Simulation summary

non-crystalline InGaZnO4 formed by cooling at 270 kelvin per picosecond, O atom (bonded to 3 In; 3.64 Å from the defect) at interstitial H (charge -1; as a hydroxyl; nearest metals Ga at 2.6 Å, Zn at 2.6 Å, Ga at 2.7 Å, Zn at 2.7 Å and In at 3.0 Å) by LAK on r2SCAN geometries (remark: such values missed their lab check; a learned potential made the glass; it may ionize in a larger cell; metals trap two of the electrons, and in HSE06 such forms are almost never as stable as charge +1; includes a lasting rearrangement of the glass) → C_Q(¹⁷O) 5.18 MHz